DFT results

formula	space group	functional	enthalpy of formation [eV per atom]
BaLa2Cu	P4mm	AM05	0.05